## MgCdGe2BiAs3 (P1)
PBEsol results
mixing energy relative to MgCdGe2As4 and MgCdGe2Bi4 in the I-4 structure: 15.34 meV atom⁻¹